First-principles data

orthorhombic Zn2InPN4 (Pmn21), Cd replacing In (CdIn), 1 in every 4 substituted
functional: r2SCAN
energy of substitution: 1.95 eV

tetragonal CaMgP (I4/mmm), In replacing Mg (InMg), 1 in every 10 substituted
functional: r2SCAN+SOC
remark: doubtful: it includes the strain energy of another functional's geometry
energy of substitution: 0.70 eV

CaAg3Ga2 (P6/mmm), Al substituting for Ga, 1 in 12
functional: HSE06
energy of substitution: -0.01 eV

tetragonal NaLiPo (P4/nmm), Sb replacing Po (SbPo), 1 in every 8 substituted
functional: AM05
remark: doubtful: it includes the strain energy of another functional's geometry
energy of substitution: 1.64 eV

orthorhombic FeAl6 (Cmcm), As replacing Al (AsAl) (site 3 of 3), 1 in every 24 substituted
functional: PET-OMat-S (machine-learned potential)
energy of substitution: 0.90 eV

monoclinic La4GeBiTe2 (P2/m), Mo replacing Bi (MoBi), 1 in every 4 substituted
functional: r2SCAN+SOC
remark: doubtful: it includes the strain energy of another functional's geometry
energy of substitution: 4.67 eV

scheelite-type SrMoO4 (I41/a), Rh substituting for Sr, 1 in 4
functional: PBEsol
energy of substitution: 8.63 eV

tetragonal Mg2ZnO3 (I4/mmm), H replacing O (HO) (next to 2 Mg and 4 Zn), 1 in every 15 substituted
functional: r2SCAN
energy of substitution: 6.55 eV

Zr2NbSe6, Te replacing Se (TeSe) (next to 1 Nb and 2 Zr) in a sheet, 1 in every 18 substituted
functional: PET-OMAD-S (machine-learned potential)
energy of substitution: 0.67 eV

cubic Zn3N2 (Ia-3), In replacing Zn (InZn), 1 in every 24 substituted
functional: r2SCAN+D3(BJ)
remark: doubtful
energy of substitution: 1.36 eV

triclinic NaLaS2O8 (P-1), Eu replacing La (EuLa), 1 in every 4 substituted
functional: r2SCAN
energy of substitution: 2.04 eV

Ge-III, substitutional Li impurity (LiGe) (site 1 of 2), 1 in every 48 substituted
functional: rVV10
remark: doubtful: it includes the strain energy of another functional's geometry
energy of substitution: 0.81 eV